1. ordered PbZr0.75Ti0.25O3 (space group I4mm): HSE06 formation energy from the elements -2.5 eV atom⁻¹
2. NaNiSn (space group Pnma): OFR2 formation energy from the elements -0.1 eV atom⁻¹
3. PtSbAs (space group P213): r2SCAN+rVV10 formation energy from the elements -0.5 eV atom⁻¹
4. YAg3Sc2S6 (space group P31m): r²SCAN formation energy from the elements -1.5 eV atom⁻¹
5. HfON (space group P-3m1): r²SCAN formation energy from the elements -2.2 eV atom⁻¹
6. Sc3TlB5 (space group P-3m1): r²SCAN formation energy from the elements -0.7 eV atom⁻¹
7. Sr6ZrO8 (space group Fm-3m): r²SCAN formation energy from the elements -3.2 eV atom⁻¹
8. ordered Hf0.5Ti0.5S3 (space group Pm): r2SCAN+rVV10 formation energy from the elements -1.3 eV atom⁻¹